| compound | symmetry | case | theory | net spin on all the Hf atoms [electrons] | net spin on all the N atoms [electrons] | net spin on all the O atoms [electrons] | net spin on all the Sr atoms [electrons] | net spin on all the Zr atoms [electrons] |
|---|---|---|---|---|---|---|---|---|
| HfZrO4 | Pc, No. 7 | Sr substituting for Hf complexed with N substituting for O, spin-1/2 center of approximate C1 symmetry in the 0 charge state, on the O site bonded to 2 Hf and 1 Zr (mean bond length 2.11 Å), polar o-phase, Hf and Zr ordered on alternate (001) planes | PBEsol on HSE06 geometries | 0.01 | 0.67 | 0.31 | 0.00 | 0.00 |